Computed values

r2SCAN+rVV10 with HSE06 band edges predicts that P2_1/c La2Si2O7(001) covered by Fm-3m ThO2(111) has a valence-band offset (film minus the substrate) of 0.71 eV and a conduction-band offset (film minus the substrate) of -0.21 eV.
r2SCAN+rVV10 predicts that I-42d AgInTe2(110) covered by F-43m CdTe(110) (remark: not checked against measurements) has a valence-band offset (film minus the substrate) of -0.31 eV and a conduction-band offset (film minus the substrate) of 0.23 eV.
r2SCAN+rVV10 with HSE06 band edges predicts that Fd-3m Lu2Ti2O7(100) covered by P2_12_12_1 ZnO2H2(001) has a valence-band offset (film minus the substrate) of -0.78 eV and a conduction-band offset (film minus the substrate) of -0.12 eV.
HSE06 gives P-4m2 AlInP2(100) [zincblende (110)] covered by P-4m2 Ga2AsP(100) [zincblende (110)] (remark: not checked against measurements) a valence-band offset (film minus the substrate) of 0.42 eV and a conduction-band offset (film minus the substrate) of 0.00 eV.